Calculated properties

| Crystal | Symmetry | System | Theory | Largest spin moment on one atom [μB] |
|---|---|---|---|---|
| trigonal Rb2CuCrCl6 | P-3m1 | parallel spins | hybrid DFT (HSE06) | 2.737 |